[rSCAN] TiRuGe, (001)-oriented film, thickness t ≈ 12 Å (ordered-cell indices), W substitution at the outermost Ti sites: work function Φ = 4.23 eV
[DFT-PBE] lithium metal (Li) (No. 164): N(E) within ~0.4 eV of EF = 0.471 states/eV per atom
[DFT (LDA)] WMoSSe3 (Cm): directionally averaged hole effective mass (harmonic mean) = 0.852 m₀
[DFT-PBEsol] WGeSi (No. 107): enthalpy of formation = -0.22 eV/atom